RuRhAl₂ (P4/mmm); BEEF-vdW; lowest q = 0 optical phonon frequency ν_opt (minus sign if imaginary): 148.2 1/cm
FrBiBr₆ (R3̄), biaxially strained by +1.5% in the (112̄0) plane; HSE; volume per atom: 41.3 Å³/atom
GeInSbSe (P3m1); BEEF-vdW; single-crystal elastic constant C33: 8.51 GPa; single-crystal elastic constant C44: 7.39 GPa; Poisson's ratio (Hill): 0.206
InAlP₂ (I4̄2d), biaxially strained by -3% in the (001) plane; PET-OMat-S (machine-learned potential) (remark: without LO-TO splitting); highest-frequency Γ mode without LO–TO splitting: 448 1/cm
Li₂MnSnSe₄ (I4̄); SCAN; net magnetic moment μ: 0.00 μB per atom
Pt₂ZrS₄Te₂ (P3m1); HSE; calculated band gap E_g: 0.00 eV
CrMo (Fd3̄m); GGA-PBEsol; polycrystalline longitudinal sound velocity: 6.852 km s⁻¹; v_t (polycrystal): 3.622 km s⁻¹; θ_D from elastic constants: 508.3 K
L21 TaNi₂Ga, at the lattice parameters of HfNi₂Ga; LDA+SOC; net magnetic moment μ: 0.00 μB per atom
In2Ga2S5Se (C2), -4.5% uniaxial strain along [100]; HSE; volume per atom: 20.4 Å³/atom
CdTe (cadmium(II) telluride) (R3m); GGA-PBEsol; calculated band gap E_g: 0.67 eV [expt.: CdTe (phase not stated): band gap 1.5 eV (unstressed)]
Hf₂PSe₂ (R3̄m); rVV10; volume per atom: 22.5 Å³/atom
CsLiTeCl₆ (P312); DFT-LDA; volume per atom: 30.1 Å³/atom
Sn₃S₃Se₂Te (P3m1), at the lattice parameters of Zr₃S₃Se₂Te; HSE; calculated band gap E_g: 0.00 eV
TaTi2AlB (P4/mmm); PET-MAD-S 1.6 (machine-learned potential); ΔH_f: -0.36 eV atom⁻¹
Hf₂WIn (P4/mmm); PET-OMat-S (machine-learned potential); bulk modulus: 121 GPa
TiNb₅C₃ (P31m); r²SCAN; mass density: 7.271 g/cc; avg. NN distance r_NN: 2.178 Å; lattice parameter along the a axis: 5.398 Å; lattice parameter c: 4.964 Å; mean separation ⟨d⟩ between niobium and its 3 closest neighbors: 2.190 Å; mean separation ⟨d⟩ between titanium and its 3 closest neighbors: 2.166 Å
AgCuC2 (C2/m), on the lattice of AgCuO2; r²SCAN; DOS within ~0.2 eV of E_F: 0.195 states/eV per atom; Fermi velocity averaged over the Fermi surface: 3.695 10⁵ m/s; intraband plasma frequency ω_p (isotropic average): 3.108 eV; ρ × λ (directional average): 27.28 10⁻¹⁶ Ω m²
Sc₂SnP (Cmcm), at the lattice parameters of Sc₂GaP; GGA-PBEsol; calculated band gap E_g: 0.00 eV
InYAuAg (F4̄3m); HSE; calculated band gap E_g: 0.00 eV
InAl3P4 (P3m1); GGA-PBEsol; lowest q = 0 optical phonon frequency ν_opt (minus sign if imaginary): 56.41 1/cm
Ag2CdGeS4 (I-42m), +2% uniaxial strain along [100]; HSE; volume per atom: 23.3 Å³/atom
TaVC₂ (Pmmn); HSE; DOS within ~0.2 eV of E_F: 0.349 states/eV per atom
Ti₃VC₂N₂ (P4mm); PET-OMAD-S (machine-learned potential); ΔH_f: -1.36 eV atom⁻¹
MgZn₂CdTe₂Se₂ (Pm); GGA-PBEsol; v_t (polycrystal): 1.901 km s⁻¹; θ_D from elastic constants: 210.0 K
AlSCl (P2₁/m); HSE06+D3; calculated minimum direct band gap: 5.226 eV
Ag2InGaO4 (R-3m), 1 + 1 superlattice; HSE; calculated band gap E_g: 1.72 eV
Au₂HgSiS₂Se₂ (Fmm2); HSE; ΔH_f: -0.22 eV atom⁻¹
InCu₄Sn (F4̄3m); GGA-PBEsol; room-temperature resistivity: 8.7 uOhm cm
Na₂AlGaS₄ (I4̄2m); r²SCAN; lowest q = 0 optical phonon frequency ν_opt (minus sign if imaginary): 73.84 1/cm; orientationally averaged electronic relative permittivity ε_r,∞: 4.534; direction-averaged n(0): 2.129; Δn (n_e − n_o): 0.207
MgZnSi₂Sb₃P (P1); HSE; ΔH_f: -0.13 eV atom⁻¹
BaSrCuO2Se (I4/mmm); HSEsol; lowest q = 0 optical phonon frequency ν_opt (minus sign if imaginary): 82.90 1/cm
InBiTa₂O₈ (P1̄), biaxially strained by +0.8% in the (001) plane; GGA-PBEsol; calculated band gap E_g: 3.08 eV